Simulation summary

F-43m ZnS(110) on C2/m Al2O3(100) was studied in r²SCAN+rVV10 with HSE06 band edges, where its valence band discontinuity ΔEv (positive if higher in ZnS) equals 1.47 eV and its conduction band discontinuity ΔEc (positive if higher in ZnS) equals -1.76 eV.